DFT results

| Formula | Space group | System | Functional | Remark | Result | measured |
|---|---|---|---|---|---|---|
| Sb$_6$SSe$_2$Te$_6$ | - | isolated sheet | GGA-PBE | doubtful | electron affinity 4.17 eV | - |
| YScIn$_2$N$_4$ | No. 65 | - | AM05 | doubtful: the gap is so narrow that the bands may be crossed or inverted | computed E$_g$ 0.12 eV | - |
| Ge$_2$STe | No. 8 | at 6 GPa | r²SCAN | - | volume per atom 21.6 A^3/atom | - |
| InGaN$_2$ | No. 156 | -2% uniaxial strain along [11-20] | GFN1-xTB (tight binding) | - | volume per atom 14.8 A^3/atom | - |
| SnGe | No. 166 | -1.5% biaxial strain in the (0001) plane | DFT-LDA | - | volume per atom 27.6 A^3/atom | - |
| HfTa$_3$Nb$_2$N$_6$ | No. 156 | - | r2SCAN+SOC | doubtful: it includes the strain energy of another functional's geometry | formation energy per atom -1.16 eV atom⁻¹ | - |
| wurtzite CuCl | - | -0.8% uniaxial strain along [1-100] | r2SCAN+D3(BJ) | - | effective mass of electrons 0.27 m0 | unstrained CuCl (γ, F-43m): electron mass 0.415 m_e |
| GaAlPAs | No. 25 | -1.6% uniaxial strain along [010] | GGA-PBEsol | - | lowest optical phonon frequency at Γ (imaginary shown as negative) 93.11 cm-1 | - |
| RuNi6Al | P4/mmm | - | revPBE | - | net spin moment 0.48 Bohr magnetons per atom | - |
| Sc$_3$AlN$_4$ | No. 12 | +6.75% shear strain between [100] and [010] | GGA-PBE | - | strain energy E$_s$ 19.56 meV atom⁻¹; τ 8.680 GPa | - |
| TbCo2Ni3 | Cmmm | -1% biaxial strain in the (100) plane | GGA-PBEsol | - | density of states within about 0.2 eV of the Fermi energy 1.773 states/eV per atom; spin polarisation near the Fermi level -69.28 %; maximum atom-resolved spin moment 5.779 Bohr magnetons; strain energy E$_s$ 2.150 meV atom⁻¹; average in-plane stress (tensile positive) -2.823 GPa | - |
| AuNiSn$_2$ | No. 162 | - | DFT-LDA | doubtful: it includes the strain energy of another functional's geometry | formation energy per atom -0.22 eV atom⁻¹ | - |